DFT results

According to Boltzmann equation in r2SCAN+U, 3R-CuInO$_2$ (temperature: 300) has an isotropically averaged lattice contribution to the thermal conductivity at 300 K (DFT+U, r2SCAN functional) of 30.6 W m-1 K-1, a lattice thermal conductivity along the least conductive direction at 300 K (BTE, r2SCAN+U) of 26.80 W m-1 K-1, a r2SCAN+U Boltzmann-transport phonon thermal conductivity anisotropy factor (highest/lowest direction) at T = 300 K of 1.43, a mean relative phonon linewidth at 300 K (BTE, r2SCAN+U) of 1.10 % and a relative contribution of phonon coherences to the lattice thermal conductivity at 300 K (BTE, r2SCAN+U) of 0.35 %.

According to r2SCAN+U, VO(AsO$_4$) [Cc] has a ΔH$_f$ of -1.83 eV atom⁻¹.

At the HSE06, with r2SCAN's spin-orbit correction level, Ba$_4$SrO$_5$ [I4/mmm] (wavelength: 248, thickness: 2000, diameter: 80, bias: 5, gap: HSE06, bands: semilocal) shows a calculated photodiode E$_g$ of 3.34 eV.

At the r²SCAN level, Mg6NiPd5 [P-3m1] shows a calculated band gap of 0.00 eV.